- clean TiN(100), reaction MoO2Cl2 → MoO2Cl* + Cl*, slab cell with a surface area of 1.16 nm²: r2SCAN+rVV10 dTS(Mo–Cl) of the bond cleaved in the reaction 4.00 Å, lower limit on the imaginary-mode wavenumber at the TS 69 cm⁻¹, zero-point energy difference between the transition state and the separated reactants 0.02 eV
- amorphous SiO2 with 4.1 OH per nm², Cl atom (bonded to Nb; Cl-Nb 2.33 Å; one of 4 alike) of intact adsorbed NbCl5, coverage 0.69 per nm²: r2SCAN on r2SCAN+rVV10 geometries (remark: one small patch, and a learned potential made the glass; the surface is metastable, as it has a lower form) Bader charge on Cl in the ground state -0.51 e, final-state Bader charge of Cl, including the core-hole charge 0.08 e, core-hole-induced increase in the adsorbate's Bader electron count (overestimates CT) 0.07, initial-state Cl 2p3/2 CLS range over like atoms (max − min) 0.29 eV
- CuNiSb₂ in P3̄m1: DFT-r2SCAN (remark: not checked against measurements) G/A (ballistic) across (0001) 0.564 ×10¹⁵ S/m², G/A (ballistic) across (101̄0) 0.690 ×10¹⁵ S/m², G/A (ballistic) across (112̄0) 0.700 ×10¹⁵ S/m², G/A (ballistic) across (101̄1) 0.635 ×10¹⁵ S/m², orientation-averaged ballistic conductance per unit area 0.645 ×10¹⁵ S/m²
- bare (100)-oriented silicon surface with asymmetric dimers in a primitive (2×2) pattern, O atom (in C5MoO5; bonded to C; O-C 1.15 Å; one of 3 alike) of reacted Mo(CO)6 (split into C5MoO5 (on Si) and CO (on Si)), surface concentration Γ = 0.85 nm⁻²: r2SCAN ΔSCF on r2SCAN+rVV10 geometries (remark: its lab check passed, but had no case like this; other products may be lower) O 1s BE (vs. E_vac of the adsorbate-free surface, one-point calibration to experiment) 538.33 eV
- clean (111) facet of Cu, reaction MoCp2H2 → MoH2(C5H5)* + C5H5* (MoCp2H2 = bis(cyclopentadienyl)dihydridomolybdenum), slab cell with a surface area of 0.88 nm²: optB88-vdW//r2SCAN+rVV10 (remark: not checked against measurements) ΔE_rxn (separated reactants → adsorbed products, surface annealed) -0.73 eV
- Si–Si bond cleavage by water in the Si cluster model SiH₂(OH)-SiF₃ in the aqueous phase, associative pathway in pure water, 3 extra explicit H2O: PBE0-D3(BJ)/SMD//B3LYP-D4 (remark: this method missed its lab check) maximum Gibbs energy rise from the reactants or any minimum to a later transition state at 25 °C 52.8 kJ/mol, common logarithm of the transition-state theory (TST) rate per bond per second in pure water at 25 °C 3.5
- gas-phase reaction e + ZrClBr → ZrCl + Br⁺ + 2e: r2SCAN-D4//ωB97X-D3(BJ) (remark: not checked against measurements; a ground state's spin is unsure) thermodynamic energy threshold E_thr at 0 K 16.47 eV
- amorphous In-Ga-Zn oxide (In:Ga:Zn = 3:1:2), In atom (neighbours O at 2.14, 2.16, 2.18, 2.30, 2.39 and 2.54 Å; nearest metal In at 3.04 Å; 4.88 Å from the defect) at an O vacancy (charge +1; the missing O was bonded to 3 In and 1 Ga; nearest metals In at 2.0 Å, In at 2.2 Å, In at 2.3 Å, Ga at 2.9 Å and Zn at 3.2 Å): LAK on r2SCAN geometries (remark: a learned potential made the glass; this form is never the stable one in HSE06) local s spin magnetization inside the PAW sphere 0.002 electrons, spin-up minus spin-down p occupancy of the atom's PAW sphere 0.000 electrons, local d spin magnetization in the PAW sphere 0.000 electrons
- reaction 2 Ru(dmbd)(CO)3(g) + 6 SiH3Cl(g) → Ru2Si3(s) + 3 SiCl2(g) + 6 C2H2(g) + 6 CO(g) + 13 H2(g), dmbd: 2,3-dimethylbutadiene: ωB97M(2) with measured sublimation enthalpies and rev-vdW-DF2's formation energy of the solid (remark: the same calculation in ωB97M-V missed its lab check) 298 K reaction enthalpy 19.12 eV
- amorphous oxide with a metal composition of In:Ga:Zn = 2:2:1, O atom (bonded to 2 In, 1 Ga and 1 Zn; 2.95 Å from the defect) at interstitial H (charge -1; as H on metal; nearest metals In at 1.7 Å, Ga at 2.5 Å, Ga at 2.6 Å, Ga at 3.3 Å and Ga at 3.3 Å): HSE06 on r2SCAN geometries (remark: such values missed their lab check; a learned potential made the glass; the structure isn't a minimum in HSE06; usually not the lowest form at this charge) ¹⁷O quadrupolar coupling constant C_Q -3.26 MHz
- gas-phase reaction InMe2(NSi2H6) → InMe2 + NSi2H6, NSi2H6: disilylamido: PBE0-D3(BJ) (remark: not checked against measurements) reaction enthalpy for bond cleavage at 298 K 347.4 kJ/mol, reaction entropy at a temperature of 298 K and a pressure of 1 bar 194 J/(mol K)
- wurtzite Al0.75Sc0.25N with B on 8.33% of the cation sites, stress-free, one quasi-random Al32Sc12B4N48 cell, uniform polarization reversal through the layered hexagonal structure: HSE06 on r2SCAN+rVV10 geometries calculated band gap Eg (at the transition state) 3.00 eV
- unsupported 8-cation-layer HfO₂ (112) slab cleaved from the tetragonal P42/nmc phase, hkl for a 3.6 × 3.6 × 5.2 Å cell, 1 O_ads (peroxo) per 36 Å² cell per side: one-shot HSE06 on r2SCAN+rVV10 orbitals and geometries (remark: not checked against measurements; the k-mesh can miss a band edge) χ (from bulk CBM, face with higher E_vac) 2.98 eV, electron affinity (EA) based on the bulk conduction band edge, on the side where the vacuum level is lower 1.92 eV
- clean (110) facet of Mo, reaction HfCl4 → HfCl3* + Cl* at a full inhibitor layer of butanal (bound by butanal → C4H7O* + ½ H2; 5.9 per nm²), slab cell with a surface area of 1.54 nm²: optB88-vdW//r2SCAN+rVV10 (remark: not checked against measurements; a product has no bond to the surface, and might desorb; includes a rearrangement of the surface) energy of the adsorbed products relative to the separated reactants -1.02 eV
- Zr–O bond-breaking reaction between HF₂⁻ and Zr(OH)₃-OSi(OH)₃ (zirconium silicate in the cluster approximation) under aqueous conditions, explicit solvation by 3 further H2O, 1 mol dm⁻³ etchant, mechanism in which the metal first coordinates the new ligand: PBE0-D3(BJ)/SMD//B3LYP-D4 (remark: this method missed its lab check; the metal has fewer neighbors than in many solids, so may react far more easily than its film; the metal may hold too few waters; ωB97M-V's barriers on metals are below measured ones; forms with a further bridge, which can be much lower, were left out) maximum Gibbs energy rise from the reactants or any minimum to a later transition state at 25 °C 47.0 kJ/mol, base-10 logarithm of the per-bond Eyring rate in s⁻¹ at 25 °C and an etchant concentration of 1 mol L⁻¹ 4.6
- otherwise H-covered Si(001)-2×1, with one Ga atom in the nearest like top site that isn't bonded to the site, reaction SiHCl3(g) → SiHCl2* + Cl* (dissociative adsorption) at the two atoms of one dimer (bare Si and bare Si), no H on Ga, 2.36 nm² cell: transition-state theory on r2SCAN+rVV10 (remark: this method missed its lab check on barriers) log10(rate/s⁻¹) per free site from the gas at 1 Torr, 400 °C 2.3, log10(rate/s⁻¹) per free site from the gas at 1 Torr, 600 °C 2.1, log10(rate/s⁻¹) per free site from the gas at 1 Torr, 800 °C 2.0, log10(rate/s⁻¹) per free site from the gas at 1 Torr, 1000 °C 2.0, log10(k/s⁻¹) from the adsorbed state at 400 °C 10.1, log10(k/s⁻¹) from the adsorbed state at 600 °C 10.5